formula & space group & theory & result & experiment \\
\hline
monoclinic Zn₂MnCr₃O₈ & P2/c & r²SCANh & net magnetic moment μ 0.00 μB/atom & - \\
orthorhombic Cs₃TaTe₅ & Cmc2₁ & r2SCAN & Fermi-level density of states normalized to its average on the emptier side 1.11; average density of states on the emptier side 0.43 per eV per atom & - \\
tetragonal ZnGa₂SiN₄ & I-4 & HSEsol & calculated Eg (direct) 3.86 eV; mass per unit volume 5.68 g/cc & - \\
Ba2Pd15Ag2 & R-3m & r2SCAN & mass per unit volume 10.18 g/cc; formation energy ΔEcp relative to the most competing phases 11 meV atom⁻¹; E_coh 3.99 eV atom⁻¹; DOS at EF 0.99 per eV per atom & - \\
monoclinic NaNbV₂O₆ & C2/m & r²SCAN+U & net magnetic moment μ 0.00 μB/atom & - \\
monoclinic Sr₂CrRuO₆ & C2/m & r2SCAN & average volume per atom 11.7 Å³/atom & - \\
monoclinic Hf₂Br₃Cl₃ & Cm & r²SCAN+rVV10 & average volume per atom 27.3 Å³/atom & - \\
cubic Cs₂PoI₆ & Fm-3m & r2SCAN & ε∞ (r2SCAN) 4.85 & - \\
tetragonal TaWC & P4/mmm & PBE & mass per unit volume 16.09 g/cc; formation energy ΔEcp relative to the most competing phases 31 meV atom⁻¹; E_coh 8.51 eV atom⁻¹; DOS at EF 0.36 per eV per atom & - \\
hexagonal Ho₃Mg₃RhGa₂ & P-62m & r2SCAN & mass per unit volume 6.94 g/cc; formation energy ΔEcp relative to the most competing phases 28 meV atom⁻¹; DOS at EF 0.70 per eV per atom & - \\
Sm4N & Pm-3m & the free ion's multiplets & 300 K effective moment of the f-block ion in the free-ion limit 1.6 μB & - \\
tetragonal Rb₂Te₂ & I4/mmm & r²SCAN+rVV10 & average volume per atom 39.6 Å³/atom & - \\
tetragonal TiI₂F₂ & I4/mmm & HSE06 & calculated energy gap 0.71 eV & - \\
Cr2Se3 & R-3c & r2SCAN & mass per unit volume 5.65 g/cc; formation energy ΔEcp relative to the most competing phases 17 meV atom⁻¹; E_coh 3.73 eV atom⁻¹ & Cr2Se3 (M (monoclinic, I2/m), C2/m): density 5.8 g/cm³; Cr2Se3 (phase not stated): cohesive energy 3.47 eV per atom (heats of formation) \\
orthorhombic GdPdSn & Pnma & r2SCAN & heat of formation -0.94 eV atom⁻¹ & - \\
orthorhombic La₂NCl₃ & Ibam & HSE06 & average volume per atom 24.8 Å³/atom & - \\